Computed values

Calculations on C₂₆H₄₂Si₂ in P-1 with HSE06 yield a calculated smallest valence-to-conduction band separation at the same k-point of 3.30 eV and a calculated band gap including spin-orbit coupling of 3.30 eV.
With HSE06, we obtain for NiF₂ in Pbcn a calculated smallest valence-to-conduction band separation at the same k-point of 6.16 eV. As measured, NiF2 (P42/mnm) has a band gap of 9.0 eV.
Calculations on MnCsCl₃ in Pm-3m with r2SCAN+U+rVV10 yield a calculated smallest valence-to-conduction band separation at the same k-point of 4.78 eV.
Calculations on ordered C₂NSBr₀.₅Cl₀.₅ in Pnma with HSE06 yield a calculated smallest valence-to-conduction band separation at the same k-point of 2.46 eV and a calculated band gap including spin-orbit coupling of 2.36 eV.
With HSE06, we obtain for IrAg₂KCl₆ in R-3 a calculated smallest valence-to-conduction band separation at the same k-point of 3.68 eV, a calculated band gap including spin-orbit coupling of 3.62 eV and a calculated minimum direct band gap with spin-orbit coupling of 3.62 eV.
With HSE06, we obtain for RbK₃O₅N₂ in Immm a calculated smallest valence-to-conduction band separation at the same k-point of 1.42 eV, a calculated band gap including spin-orbit coupling of 1.39 eV and a calculated minimum direct band gap with spin-orbit coupling of 1.42 eV.
Calculations on Zn₂SeO₇Te in P2₁ with HSE06 yield a calculated smallest valence-to-conduction band separation at the same k-point of 5.40 eV, a calculated band gap including spin-orbit coupling of 5.26 eV and a calculated minimum direct band gap with spin-orbit coupling of 5.38 eV.
Calculations on AgSr₂SbO₆ in P2₁/c with HSE06 yield a calculated smallest valence-to-conduction band separation at the same k-point of 2.65 eV, a calculated band gap including spin-orbit coupling of 2.51 eV and a calculated minimum direct band gap with spin-orbit coupling of 2.65 eV.